crystal & symmetry & case & theory & remark & electron effective mass [m_e] & experiment \\
\hline
lithium manganese arsenate & I$\bar{4}$, no. 82 & +1.6% [001] uniaxial strain, lateral dimensions fixed & DFT (PBE) & - & 0.46 & - \\
Sb$_{2}$SeTe$_{2}$ & - & two-dimensional crystal, uniaxial strain of +1.5% parallel to the shortest primitive vector & r2SCAN meta-GGA & - & 0.12 & - \\
CaMgAsI & Pmm2, no. 25 & - & DFT (PBEsol) & - & 0.20 & - \\
Sn$_{3}$Ge$_{5}$S$_{3}$Se$_{5}$ & - & two-dimensional crystal & optB88-vdW & - & 0.38 & - \\
Ge$_{3}$Si$_{3}$N$_{8}$ & Pm, no. 6 & +1% axial strain in the [001] direction & DFT (PBEsol) & - & 0.37 & - \\
BiIn$_{3}$O$_{6}$ & R3, no. 146 & - & DFT (PBEsol) & - & 0.78 & - \\
Hf$_{4}$Pt$_{3}$NiGe$_{4}$ & R3m, no. 160 & constrained to the Ti$_{4}$Pt$_{3}$NiGe$_{4}$ lattice & DFT-LDA & - & 1.14 & - \\
TiSiC2 & P63mc & - & SCAN & - & 0.69 & - \\
anatase titania & I4$_{1}$/amd, no. 141 & - & SCAN & - & 0.62 & electron mass = 1 m_e (anatase, approximate) \\
SnSi$_{5}$C$_{6}$ & P31m, no. 157 & - & PBE+D3(BJ) & - & 0.38 & - \\
AlTaO4 & P-4m2 & - & DFT-LDA & doubtful & 0.82 & - \\
CsLiTa$_{2}$O$_{6}$ & R3m, no. 160 & - & r2SCAN meta-GGA & - & 0.73 & - \\
Sn4PtS10 & P-3m1 & - & rev-vdW-DF2 & - & 0.49 & - \\
ferroelectric LiTaO3 & R3c & +2.4% biaxial strain in the (11-20) plane & vdW-DF-cx & - & 0.78 & - \\
Hf$_{3}$SiO$_{8}$ & P2/m, no. 10 & pressurized to 3 GPa & DFT (PBEsol) & - & 0.61 & - \\
Hf$_{2}$ZrSnS$_{8}$ & I$\bar{4}$2m, no. 121 & - & DFT (PBEsol) & - & 0.51 & - \\
Ga$_{2}$B$_{3}$N$_{3}$P$_{2}$ & Cm, no. 8 & - & GLLB-SC & - & 0.44 & - \\
cubic LiCs2SbI6 & Fm-3m & - & DFT-LDA & - & 0.32 & - \\
Pb2MoO5 & C2/m & - & r2SCAN meta-GGA & - & 1.05 & - \\
Ga$_{8}$SnGeO$_{16}$ & P$\bar{1}$, no. 2 & under biaxial strain of -3% in the (010) plane, other dimensions fixed & DFT (PBEsol) & - & 0.29 & - \\
Ca$_{2}$TiSiO$_{6}$ & P4/mmm, no. 123 & +0.5% axial strain in the [110] direction & DFT (PBEsol) & doubtful & 0.53 & - \\
rhombohedral BTO & - & under biaxial strain of +1.6% in the (10$\bar{1}$0) plane, other dimensions fixed & SCAN & - & 2.30 & unstrained BaTiO3 (phase not stated): electron mass = 10 m_e (smallest effective mass, slightly oxygen-deficient) \\
zabuyelite (lithium carbonate) & - & under biaxial strain of -2.25% in the (100) plane, other dimensions fixed & GLLB-SC & - & 2.69 & - \\
Bi$_{3}$SbS$_{6}$ & R3m, no. 160 & - & PBE+D3(BJ) & - & 0.21 & - \\
Ba2ZrSnO6 & P4/mmm & - & DFT (PBE) & - & 0.28 & - \\
W$_{2}$MoS$_{4}$Se$_{2}$ & P3m1, no. 156 & -1% axial strain in the [0001] direction & PBE+D3(BJ) & doubtful & 0.65 & - \\
Mo$_{2}$SeTe$_{3}$ & P$\bar{6}$m2, no. 187 & biaxially strained by -1% in the (0001) plane & DFT-LDA & doubtful: the k-points may have missed a band edge, or a crossing of bands & 0.59 & - \\
Al$_{7}$As$_{4}$Sb$_{3}$ & R3m, no. 160 & biaxially strained by +0.5% in the (0001) plane & DFT-LDA & - & 0.11 & - \\
CsLi3S2 & P-3m1 & -2% biaxial strain in the (0001) plane & r2SCAN+SOC & - & 0.44 & - \\
ScYO$_{3}$ & R3c, no. 161 & - & DFT (PBEsol) & doubtful & 1.08 & - \\
BaCd$_{2}$P$_{2}$ & P$\bar{3}$m1, no. 164 & biaxially strained by +1% in the (11$\bar{2}$0) plane & DFT (PBE) & doubtful & 0.09 & - \\
ZrSnO$_{4}$ & Cmmm, no. 65 & - & TASK & - & 0.42 & - \\